DFT results

1. sapphire (Al2O3), (0001) surface plane, film 8.8 angstroms in thickness: PBE avg. NN distance rNN 1.807 Å, vertical distance between the film's topmost and bottommost nuclei 6.756 Å, min. internuclear distance 1.705 Å